DFT results

Calculations on an O atom (bonded to 2 In, 1 Ga and 1 Zn; 2.82 Å from the defect) at interstitial H (charge +1; as a hydroxyl; nearest metals Ga at 2.5 Å, Zn at 2.7 Å, In at 2.9 Å, Ga at 3.0 Å and In at 3.0 Å) in amorphous InGaZnO4 of low density (5.24 g/cm³) with LAK on r²SCAN geometries (remark: such values missed their lab check; a learned potential made the glass) yield a ¹⁷O quadrupolar coupling constant C_Q of 2.45 MHz.